Within r2SCAN, a N dopant on an O site (N_O) in rhombohedral Be2BO3F (#167) (1 out of 18) is found to have a net spin moment of the cell of 1 μB and a largest spin moment on one atom of 0.494 μB.
Within r2SCAN, an Al dopant on a Ga site (Al_Ga) in tetragonal Ga4NPAs2 (#121) (1 out of 16) is found to have a substitution energy of -0.74 eV.
A (001) film of Mg2YNi (about 12 Å thick (on the ordered crystal's own axes), with In for the outermost Mg) was studied in PBEsol, where its mean distance to the nearest neighbour equals 2.697 Å, its height between the outermost atoms equals 11.15 Å and its distance from a replaced site to the nearest atom of the rest of the film equals 2.576 Å.
Within SCAN+rVV10, a Bi dopant on a Te site (Bi_Te) (4-fold site) in monoclinic InGaSTe (#6) (1 out of 8) (remark: doubtful: it includes the strain energy of another functional's geometry) is found to have a substitution energy of 1.37 eV.
VNbO4 (Pmma) was studied in HSE06 (remark: doubtful: the result may owe much to the strain of another method's geometry), where its density of states within about 0.4 eV of the Fermi level equals 0.176 states/eV per atom, its spin polarisation near the Fermi level equals 49.02 % and its largest spin moment on one atom equals 1.273 μB.
MgMnF4 (P21/c) was studied in PBEsol, where its largest spin moment on one atom equals 4.307 μB.
Within HSE06, monoclinic Ba2ZnAsSb (#11) is found to have a lattice constant a of 7.939 Å, a lattice constant b of 4.632 Å, a lattice constant c of 10.06 Å, a density of 5.031 g/cm³, a mean distance to the nearest neighbour of 2.763 Å and a β of the conventional cell of 106.7 °.
Within LDA, the (110) surface of Mg4NbRh5 (P4/mmm) (8.8 Å film) is found to have a work function of 4.30 eV.
Within mTASK, tetragonal Ga4PAs2Sb (#82) is found to have a computed band gap of 1.40 eV.
A Ru dopant on a Nb site (Ru_Nb) (next to 2 Au and 12 Nb) in tetragonal Nb3Au2 (#139) (1 out of 15) was studied in r2SCAN, where its density of states within about 0.4 eV of the Fermi level equals 0.609 states/eV per atom.
Within r2SCAN, tetragonal RbLiZnTe2 (#119) is found to have a volume of 29.9 Å³ per atom.
rhombohedral TiBiAl2O6 (#146) was studied in PBEsol+DMFT, where its largest lasting moment of a d shell in the paramagnet equals 0.970 μB and its largest instantaneous moment of a d shell equals 1.304 μB.